Simulation summary

Crystal, Symmetry, Functional, Result
V₂AlC MAX phase, "P6₃/mmc, hexagonal", r²SCAN, mean V on-site force constant 282 N/m; mean Al on-site force constant 128 N/m; mean C on-site force constant 312 N/m
SrIn2Se4, Cccm, r2SCAN+rVV10, mean Sr on-site force constant 53 N/m; mean In on-site force constant 143 N/m; mean Se on-site force constant 103 N/m
Ce(CO3)F, P-62c, r2SCAN+U, mean Ce on-site force constant 194 N/m; mean C on-site force constant 893 N/m; mean O on-site force constant 387 N/m; mean F on-site force constant 102 N/m
monoclinic Li₂CO₃, -, r²SCAN, mean Li on-site force constant 81 N/m; mean C on-site force constant 920 N/m; mean O on-site force constant 403 N/m